Calculated properties

At the HSE06 level, the (11-20) surface of Na2Li2SrP2 in No. 166 (thickness t = 8.8 Å) shows a theoretical min. direct gap of 1.507 eV.